DFT results

## AgAuZr₂ in P4/mmm, no. 123
PBEsol results
ΔHf: -0.3 eV atom⁻¹

## La₂GeI₂, bromine-on-iodine substitution in a sheet, on 1 of 14 sublattice sites
LDA results
remark: doubtful: it includes the strain energy of another functional's geometry
substitution energy: -0.5 eV

## BaTlSb in P63mc, (10-10) surface, 12.6 Å film
r2SCAN+SOC results
electron affinity (EA): 2.8 eV

## Hf3Zr2CN4 in I4mm
PET-OMat-S (machine-learned potential) results
min. optical phonon freq. at Γ (imag. as negative): 89.82 cm⁻¹

## Hf2NbTe6, sheet
optB88-vdW results
average DOS within approximately ±0.4 eV of the Fermi level: 0.511 states/eV per atom

## SrAg5In in I-4m2
PBEsol results
remark: without LO-TO splitting
ω_max(Γ): 197 cm⁻¹

## Ge2Si3C3 in Pm, neutral Si-on-Ge antisite (site 2 of 2), 32-atom cell
r2SCAN+SOC results
average DOS within approximately ±0.4 eV of the Fermi level: 0.143 states/eV per atom

## Ta2S in P4/nmm, sheet, 1 layer
OFR2 results
computed band gap: 0.0 eV

## Cu₂Ag₃(1 1 0) in P4mm, no. 99, 6.1 Å slab
r2SCAN results
remark: doubtful
WF: 4.4 eV

## Ta3NbS10 in P1
PET-OMAD-S (machine-learned potential) results
volume: 20 Å3/atom

## MgTi5 in P-6m2, (11-20) surface, 4.4 Å film
HSE06 results
computed band gap: 0.0 eV

## Mo3Ru in Pm-3n
TM results
average DOS within approximately ±0.4 eV of the Fermi level: 1.086 states/eV per atom

## GeTe₂ (germanium ditelluride) in I4̄2d, no. 122, (1 1 0) slab, 8.3 Å slab
GW (G0W0@r2SCAN) results
remark: doubtful
computed band gap: 0.7 eV
experimental value: GeTe2 (phase not stated): optical gap 0.82 eV (film, annealed at 100 °C, partly crystallised, Tauc plot)

## Ag₃SiTe₄ in I4̄2m, no. 121, arsenic-on-silicon substitution, on 1 of 5 sublattice sites
r2SCAN results
a: 6.260 angstrom
cell length c: 12.55 angstrom
mean distance between the dopant and its 4 nearest neighbours: 2.645 angstrom
atomic volume change ΔΩ/Ω0: 0.629 %

## IrRuBaGe₂(1 0 0) in I4̄m2, no. 119, 12.8 Å slab
vdW-DF2 results
remark: doubtful: it includes the strain energy of another functional's geometry
specific surface energy: 1.1 J/m2

## TaNO in I41md, (110) surface, 9.7 Å film
WC results
computed band gap: 2.0 eV
experimental value: bulk TaNO (P21/c): band gap 2.5 eV (approximate value)

## MoW₂Ta₂S₁₀, 2D form
rev-vdW-DF2 results
electron affinity (EA): 5.8 eV

## SrIr2Zn in R-3m, neutral Zn vacancy, 32-atom cell
optPBE-vdW results
average DOS within approximately ±0.4 eV of the Fermi level: 0.782 states/eV per atom

## D019 YMg₃ in P6₃/mmc, no. 194, manganese-on-magnesium substitution, on 1 of 18 sublattice sites
AM05 results
remark: doubtful: it includes the strain energy of another functional's geometry
substitution energy: 1.2 eV

## Al₆Ni₃CoRu₂ in P3m1, no. 156, neutral aluminum-on-ruthenium antisite defect (next to 8 Al, 3 Ni and 3 Ru), 48-atom cell, chemical potentials of the pure elements
LDA results
remark: doubtful: it includes the strain energy of another functional's geometry
E_f: 0.7 eV

## Y2Cu3InGa4 in C222, Sn substituting for Ga (site 1 of 3), 1 in 12
HSE06 results
substitution energy: 0.3 eV

## SnAg₂La(112̄0) in P6₃/mmc, no. 194, 11.9 Å slab
optB88-vdW results
remark: doubtful: it includes the strain energy of another functional's geometry
specific surface energy: 0.9 J/m2

## La₈Cd₃Mg₃Ge₂ in I4/mmm, no. 139
HSE06 results
average DOS within approximately ±0.4 eV of the Fermi level: 0.726 states/eV per atom

## Ca2Pt3InAl4 in P-4m2, neutral Pt vacancy (5-fold site), 30-atom cell
r2SCAN+SOC results
average DOS within approximately ±0.4 eV of the Fermi level: 0.452 states/eV per atom